DFT results

- SrInSi in P6₃/mmc, #194: r2SCAN meta-GGA Sr-4d N(EF) per eV per Sr atom 0.41, In-5s N(EF) per eV per In atom 0.037, In-5p N(EF) per eV per In atom 0.25, Si-3p N(EF) per eV per Si atom 0.19
- Mg2PdAg5 in Pbam: r2SCAN meta-GGA Fermi-level density of states 0.31 per eV per atom
- alpha-SmB₃O₆: r2SCAN meta-GGA Bader volume averaged over Sm sites 14.5 Å³, Bader volume averaged over B sites 1.4 Å³, Bader volume averaged over O sites 13.4 Å³
- Ca₁₀O(PO₄)₆ in P6̄, #174: r²SCAN shifted to the HSE06 gap no(589 nm) 1.68, refractive index n in the crystallographic c direction at λ = 589 nm 1.69; vs observed: Ca10O(PO4)6 (voelckerite (apatite group)): refractive index = 1.633 (at 589 nm)
- Li₂Mn₂OF₆ in P1̄, #2: HSE06 hybrid DFT calculated lowest direct bandgap 3.57 eV
- Rh₂AuIn in Fm3̄m, #225: r2SCAN meta-GGA Rh spin moment magnitude (with SOC) 0.34 μB, total spin magnetic moment with spin-orbit coupling 0.66 μB per formula unit
- CaMg₆Ni₆ in Immm, #71: r2SCAN meta-GGA Vzz at the Ca nucleus -0.34 ×10²¹ V/m², electric field gradient asymmetry η at the calcium nucleus 0.41, Ca quadrupolar coupling constant CQ (absolute value) 0.335 MHz, highest Ca NQR frequency 0.070 MHz
- LaRhAl₄ in Pmma, #51: r2SCAN meta-GGA nearest-neighbour Rh–Al distance 2.36 Å, nearest-neighbour La–Rh distance 3.05 Å